Calculated properties

| Compound | Space group | Functional | Result |
|---|---|---|---|
| SrInGe | C2/m | r2SCAN | electrons per atom (filled shells, In 5s) 1.2; band centre from the Fermi level (filled shells, In 5s) -5.97 eV; electrons per atom (filled shells, In 5p) 2.1; band centre from the Fermi level (filled shells, In 5p) -3.54 eV; electrons per atom (filled shells, Ge 4s) 1.5; band centre from the Fermi level (filled shells, Ge 4s) -8.41 eV |
| Na3V3O8 | C2/m | r²SCAN+U shifted to the HSE06 gap | refractive index at 589 nm (nearly perpendicular to the ab plane) 2.02; refractive index at 589 nm (at 6° from b) 2.03; refractive index at 589 nm (at 6° from a) 2.05 |
| Rb2CeCoO4 | I-4 | r²SCAN+U | mean spins with what they induce (Co) 3 μB |
| C10H13NO2S | P-1 | r²SCAN+rVV10 | mean electron effective mass 5.10 m_e |
| La3Pt8Ga | R3m | r2SCAN | interband ε2 (3 eV) 17; interband ε2 (5 eV) 9.2 |
| Ta2MoFe | Fm-3m | r2SCAN | log moment slope with log volume 4.44; hydrostatic bulk modulus 220 GPa |
| Ca2InBiSb | P21/m | r²SCAN+rVV10 | elastic constant (C11) 73.4 GPa; elastic constant (C12) 30.6 GPa; elastic constant (C13) 23.9 GPa; elastic constant (C22) 68.8 GPa; elastic constant (C23) 21.0 GPa; elastic constant (C33) 96.3 GPa |
| Cs2HoYSe4 | P2/m | r²SCAN+rVV10 | mean Bader basin volume (Cs) 36.5 Å³; mean Bader basin volume (Ho) 16.3 Å³; mean Bader basin volume (Y) 15.4 Å³; mean Bader basin volume (Se) 37.3 Å³ |
| HfTa2Fe9 | R-3m | r2SCAN | mean Bader basin volume (Hf) 14.1 Å³; mean Bader basin volume (Ta) 15.5 Å³; mean Bader basin volume (Fe) 12.9 Å³ |
| NiPd4Ag | P4/mmm | r2SCAN | field gradient Vzz (Ni) 3.29 ×10²¹ V/m²; field gradient's asymmetry (Ni) 0.00; quadrupole coupling size (Ni) 12.9 MHz; highest NQR line (Ni) 6.45 MHz; field gradient Vzz (Ag) -1.64 ×10²¹ V/m²; field gradient's asymmetry (Ag) 0.00 |
| Ti5Zn2C3 | R-3m | r2SCAN | field gradient Vzz (Zn) -10.6 ×10²¹ V/m²; field gradient's asymmetry (Zn) 0.00; quadrupole coupling size (Zn) 31.2 MHz; highest NQR line (Zn) 9.36 MHz |
| Zr5Cu4Zn | P4/mmm | r2SCAN | interband ε2 (3 eV) 11; interband ε2 (5 eV) 9.2 |
| Sc12Co6Sb | Im-3 | r2SCAN | states at the Fermi level 0.50 per eV per atom |
| LiPuO2 | P21/c | r2SCAN | sizes of spin moments (with spin-orbit coupling, Pu) 4.13 μB; net spin moment (with spin-orbit coupling) 4.85 μB per formula unit |
| ScTaGe | P4/nmm | r2SCAN | mean Bader charge (Sc) 1.51 e; mean Bader charge (Ta) 0.33 e; mean Bader charge (Ge) -1.84 e |
| Mg3Cu3Ga8 | Immm | r2SCAN | bulk modulus 78 GPa |